Simulation summary

pristine (010) facet of Pnma NiSi (smallest lattice constant b), C atom (bonded to O and Ni, and to Ni of the surface; one of 2 alike) of intact adsorbed Ni(CO)4, adsorbed at an areal density of 0.89/nm²
functional: r²SCAN ΔSCF on r²SCAN+rVV10 geometries
remark: not checked against measurements; the thin slab distorts; the surface is metastable, as it has a lower form; partly dissociated, with a bond stretched by over 18%; at best metastable, as a reacted form is lower
C 1s CLS with the bare substrate's work function added, vs. gaseous Ni(CO)$_{4}$ (C site bonded to O and Ni): -3.26 eV
initial-state part of the C 1s shift (relative to C bonded to O and Ni in gaseous Ni(CO)4, after adding the adsorbate-free surface's work function): 0.01 eV
final-state (screening) part of the C 1s shift (relative to C bonded to O and Ni in gaseous Ni(CO)4, after adding the adsorbate-free surface's work function): -3.27 eV

β-Si3N4(0001) with 6.0 F and 6.0 NH per nm², C atom (bonded to 3 H and Al; one of 2 alike) of intact adsorbed AlMe2Cl, coverage 0.67 per nm²
functional: HSE06 ΔSCF on r²SCAN+rVV10 geometries
remark: not checked against measurements
C 1s core-level shift (CLS) referenced to C coordinated by 3 H and Al in the free AlMe2Cl molecule: -1.42 eV

gaseous methyltrioxorhenium (ReO3Me), C atom (bonded to 3 H and Re), single molecule in vacuum
functional: all-electron r²SCAN ΔSCF on r²SCAN+rVV10 geometries
remark: its lab check passed, but lacked some of these elements
C 1s XPS peak shift in binding energy, referenced to C with 4 bonded H neighbours in CH$_{4}$ vapour: 0.66 eV

clean surface of InGaZnO$_{4}$ in the amorphous phase, C atom (in C9H17N2Zr; bonded to 3 H and N; one of 4 alike) of reacted ZrCp(NMe2)3 (split into C9H17N2Zr (on O and Zn) and C2H6N (on Ga)), adsorbed at an areal density of 0.86/nm²
functional: r²SCAN ΔSCF on r²SCAN+rVV10 geometries
remark: not checked against measurements; one small patch, and a learned potential made the glass; other products may be lower
C 1s BE shift vs. C bonded to 3 H and N in ZrCp(NMe2)3(g): 0.80 eV

SiO$_{2}$/4H-SiC stack with (0001) and (000-1) interfaces (model 4), C atom (bonded to 1 C at 1.64 Å and 3 Si at 1.91 to 1.94 Å; 1.5 Å from the defect's centre; 1.3 Å into the 4H-SiC from the interface at the Si face (0001) of 4H-SiC) at a regular C-C bond with added NH (charge 0; 0.1 Å into the 4H-SiC from the interface at the Si face (0001) of 4H-SiC) in a stack
functional: r²SCAN ΔSCF on HSE06 geometries
remark: atoms' shifts narrowly missed their lab check; one small model of the interface; a bond of the stack has broken; the named bond stays whole, and another breaks
ΔE$_{B}$(C 1s) relative to the mean E$_{B}$ inside the 4H-SiC without the defect: 0.63 eV

hydroxylated anatase TiO$_{2}$ (001) facet with 4.7 singly coordinated OH groups per nm², C atom (bonded to 2 H, N and C) of intact adsorbed BuNH2, adsorbed at an areal density of 0.78/nm²
functional: HSE06 ΔSCF on r²SCAN+rVV10 geometries
remark: not checked against measurements; the real surface's full reconstruction is left out; at best metastable, as a reacted form is lower
core-level C 1s binding-energy shift (relative to C bonded to 2 H, N and C in gaseous BuNH2): 0.21 eV

bare InP(110), C atom (in C2H6In; bonded to 3 H and In; C-In 2.16 Å) of the adsorbed product of the step InMe3 → InMe2* + Me*, coverage 0.68 per nm²
functional: PBEsol ΔSCF on r²SCAN+rVV10 geometries
remark: not checked against measurements; the product may have lower forms
C 1s binding energy shift with respect to C bound to 3 H and one In in gaseous trimethylindium: -0.74 eV

H-covered Ru(0001) (θ = 1 ML, fcc sites), C atom (in C9H24NO3Si, which has no bond to the surface; bonded to 3 H and C; one of 3 alike) of reacted (3-aminopropyl)triethoxysilane (turned into C9H24NO3Si (with H from the slab, with no bond to the surface)), adsorbed at an areal density of 0.63/nm²
functional: RPBE ΔSCF on r²SCAN+rVV10 geometries
remark: not checked against measurements; other products may be lower; the hole is probably overscreened in this small cell
core-level C 1s binding-energy shift (relative to C bonded to 3 H and C in gaseous APTES, after adding the adsorbate-free surface's work function): -0.07 eV

hydroxylated (111) surface of bixbyite-type In$_{2}$O$_{3}$ with a bridging OH coverage of 3.4 nm⁻², C atom (in C5HF6O2; bonded to 3 F and C; C-F 1.32 to 1.35 Å, C-C 1.55 Å) of reacted hexafluoroacetylacetone (enol) (split into C5HF6O2 (on In) and H (on O)), adsorbed at an areal density of 0.56/nm²
functional: HSE06 ΔSCF on r²SCAN+rVV10 geometries
remark: not checked against measurements; other products may be lower; less sure, as electrons probably drifted into a level that the hole pulls down
ΔBE(C 1s) vs. Hhfac(g) (C bonded to 3 F and C, heavy neighbors at 1.34, 1.34, 1.34, 1.52 Å): -2.30 eV

bare TiN(100), C atom (bonded to O and Ru, and to Ti of the surface; one of 2 alike) of intact adsorbed RuCpEt(CO)2, coverage 0.86 per nm²
functional: RPBE ΔSCF on r²SCAN+rVV10 geometries
remark: not checked against measurements
core-level C 1s binding-energy shift (relative to C bonded to O and Ru in gaseous RuCpEt(CO)2, after adding the adsorbate-free surface's work function): -4.46 eV

Si(100)-(2×1), with one F on each dimer atom, C atom (bonded to H, 2 C and Zr; one of 5 alike) of intact adsorbed ZrCp(NMe2)3, coverage 0.85 per nm²
functional: PBEsol ΔSCF on r²SCAN+rVV10 geometries
remark: not checked against measurements; at best metastable, as a reacted form is lower
carbon 1s core-level binding-energy shift relative to carbon bonded to H, 2 carbon and Zr in gaseous cyclopentadienyltris(dimethylamino)zirconium: 0.84 eV

hydroxylated monoclinic HfO2(-111), with 2.3 terminal OH and 2.3 bridging OH per nm², C atom (bonded to O and Ru; one of 2 alike) of intact adsorbed RuCpEt(CO)2, coverage 0.76 per nm²
functional: HSE06 ΔSCF on r²SCAN+rVV10 geometries
remark: not checked against measurements
core-level C 1s binding-energy shift (relative to C bonded to O and Ru in gaseous RuCpEt(CO)2): 0.00 eV